When the etch step (*NH)(*O)SiF2 + HCl(g) → (*O)SiClF2···*NH2 (HCl adding across the Si-N back bond; once the site has reacted with 1 HF) on a-Si2N2O with coverages of 1.7 nm⁻² for NH2, 3.4 nm⁻² for OH and 3.4 nm⁻² for NH (site: Si, initial bonds (Å): F 1.58, F 1.60, O 1.62, N 1.68, cell area (nm²): 1.18) is calculated with r2SCAN+rVV10 (remark: not checked against measurements; its edge-sharing tetrahedra may be unusually reactive; one patch of a glass that a learned potential made; one site of one small amorphous model; other bonds change too; the surface is metastable, as it has a lower form), the energy of the product state with respect to the non-interacting reactants is -0.35 eV.
We ran r2SCAN+rVV10 on SiH4/m-WO3(001) (clean surface) (not dissociated, surface concentration 0.92E14 cm-2) (remark: at best metastable, as a reacted form is lower in r2SCAN+rVV10) and found that its E_def(surface) is 0.05 eV, its adsorbate deformation energy is 0.03 eV, its interaction energy of the deformed adsorbate and surface is -0.57 eV, its E_ads,nl (nonlocal dispersion part of the adsorption energy) is -0.21 eV, its zero-point energy change upon adsorption (ΔZPE) is 0.06 eV and its harmonic wavenumber of the highest-frequency adsorbate mode is 2282 cm-1.
When Sb_Al in Al2Cu (I4/mcm) is calculated with PBEsol + defect scattering theory (remark: not checked against measurements), the direction-averaged residual resistivity per atomic percent in the dilute limit is 2.39 μΩ cm per at.%.
When F_O-V_Ga in β-Ga2O3 (C2/m) (charge +1, spin 3/2, on the Ga site with 4 O at a mean 1.84 Å and the O site with 3 Ga at a mean 1.91 Å, about Cs symmetry, nucleus: Ga with 6 O at 1.91 to 2.12 Å, 4.51 Å from the atom with the most spin) is calculated with PBEsol on HSE06 geometries (remark: the ground state is unsure), the nuclear quadrupole coupling constant (NQCC) of gallium-69 is 13.4 MHz and the net unpaired spin inside the atomic Voronoi polyhedron is -0.005 electrons.
When the gas-phase oxidative addition CoCp(CO) + H2 → CoH2Cp(CO) is calculated with PW6B95-D3(BJ)//ωB97X-D3(BJ) (remark: the same calculation in ωB97M-V missed its lab check on transition metals' reaction enthalpies), the ΔH_r(T = 298 K) is -4.8 kJ/mol.
We ran DFT (r2SCAN) on Co_Nb in Nb (remark: the same calculation in PBEsol missed its lab check) and found that its Ω_rel is -7.2 Å3, its strain derivative of the formation energy under tensile biaxial strain in the (110) plane is 37 meV/% and its dE_f/dε (uniaxial stress ∥ [100], tensile ε > 0) is 24 meV/%.
When an O vacancy near the interface of nitrided SiO2 on the polar faces of 4H-SiC (0.6 Å into the amorphous SiO2 from interface 2, the C face, (000-1), of 4H-SiC against nitrided SiO2, at a site bonded to 1 C + 1 Si) is calculated with hybrid DFT (HSE06) (remark: one site in one model; this method missed its lab check), the effective correlation energy U_eff at charge state -1 is -1.54 eV.
We ran r2SCAN+rVV10 on an I atom (bonded to Ti, and to Ru of the surface) of intact adsorbed TiI4 on RuAl(110) (clean surface) (surface concentration Γ = 1.00 nm⁻²) (remark: partly dissociated, with a bond stretched by over 18%; at best metastable, as a reacted form is lower) and found that its iodine–titanium bond length is 2.77 Å, its adsorbate–surface I–Ru bond length is 2.73 Å and its height relative to the topmost heavy atom of the surface before adsorption is 2.9 Å.
When one K atom on free-standing pristine monolayer 1H-TaS2 is calculated with r2SCAN+rVV10 on rev-vdW-DF2 geometries (remark: this method missed its lab check; noisy, as this method makes the sheet falsely magnetic), the −ΔE_ads at the most stable site, relative to the free atom is 3.51 eV and the relative energy of the permeation transition state (reference: isolated atom) is 5.00 eV.
We ran r2SCAN + T-matrix and Boltzmann transport on interstitial B in zinc-blende GeSi (F-43m) (ordered model, charge +1, no free-carrier scattering) (remark: this method missed its lab check on dopants that give free carriers; the real, disordered material conducts heat much less well) and found that its κ_ph (T = 300 K, n_def = 1 × 10¹⁷ cm⁻³) is 128 W/m-K, its lattice thermal conductivity at 300 K for a defect concentration of 1 × 10¹⁸ cm⁻³ is 126 W/m-K, its k_L (300 K, defect conc. 1e19 cm⁻³) is 116 W/m-K, its phononic thermal conductivity at 300 K with 1 × 10²⁰ defects per cubic centimeter is 80.4 W/m-K and its k_L (300 K, defect conc. 1e21 cm⁻³) is 40.1 W/m-K.
When the Cl⁻ + Ti channel in DEA to gaseous TiCl is calculated with CCSD(T)//ωB97X-D3(BJ) (remark: not checked against measurements; a ground state's spin is unsure), the thermochemical threshold at 0 K is 0.70 eV.
We ran DFT (r2SCAN) on Hf0.5Zr0.5O2 in the tetragonal P42/nmc structure with Sr replacing 3.12% of the cations, charge-balanced by vacancies on 1.56% of the O sites (-2% biaxial strain relative to the polar phase's (111) plane, lowest-energy orientation for this phase, one Zr16Hf15SrO63 SQS cell) (remark: the same calculation in r2SCAN+rVV10 missed its lab check; the tetragonal cell is distorted, and is tetragonal only on average) and found that its tr(ε^S)/3 (static, relative) is 30.1, its static relative permittivity perpendicular to the film plane, strain held fixed, 4-fold axis inclined about 55° to the normal is 31.0, its lowest principal static κ at fixed strain is 24.2, its ε_2^S (static, ε_1^S ≤ ε_2^S ≤ ε_3^S, principal values) is 31.0 and its largest principal static dielectric constant at fixed strain is 35.2.
When W_i in 2H-MoS2 (P63/mmc) is calculated with hybrid DFT (HSE06) (remark: a lower state may be missing; spin-orbit coupling matters here, and is left out; less sure for a partly filled d or f shell; a charge may not be stable; this method missed its lab check), the E(-/2-) - E_VBM is 1.35 eV and the E_CBM - E(-/2-) is 0.10 eV.
When TiCl4 adsorbed on hydroxylated monoclinic ZrO2(-111), with 2.3 terminal OH, 2.3 bridging OH and 2.3 H2O per nm² (not dissociated, surface concentration 0.75E14 cm-2) is calculated with r2SCAN+rVV10 (remark: partly dissociated, with a bond stretched by over 18%; a bond of the surface opens), the E_def(surface) is 3.66 eV, the adsorbate deformation energy is 3.85 eV, the interaction energy of the deformed adsorbate and surface is -9.92 eV, the E_ads,nl (nonlocal dispersion part of the adsorption energy) is -0.60 eV, the zero-point energy change upon adsorption (ΔZPE) is 0.03 eV and the harmonic wavenumber of the highest-frequency adsorbate mode is 533 cm-1.
When an O atom (bonded to 1 In and 3 Zn; 3.23 Å from the defect) at an O vacancy holding one H (charge -1; as H on metal; the missing O was bonded to 3 In and 1 Zn; nearest metals In at 1.7 Å, In at 2.3 Å, In at 2.5 Å, In at 2.5 Å and Zn at 3.5 Å) in a-In-Zn-O (cation ratio In:Zn = 1:1) is calculated with DFT (r2SCAN) (remark: such values missed their lab check; a learned potential made the glass; it may ionize in a larger cell; metals trap two of the electrons, and in HSE06 such forms are almost never as stable as charge +1), the ¹⁷O quadrupole coupling constant (C_Q) is 3.16 MHz and the asymmetry parameter of the nuclear quadrupole interaction is 0.50.
When Ga on Sn's site in rutile SnO2 (P42/mnm) (charge 0, spin 1/2, about C2v symmetry, nucleus: Sn with 6 O at 2.05 to 2.09 Å, 4.84 Å from the atom with the most spin, mean of 4 alike) is calculated with hybrid DFT (HSE06) (remark: the isotropic part lacks core polarization), the a_iso(¹¹⁹Sn) is 12.5 MHz and the anisotropic part (A∥ − a)/2 of the ¹¹⁹Sn hyperfine interaction is -0.67 MHz.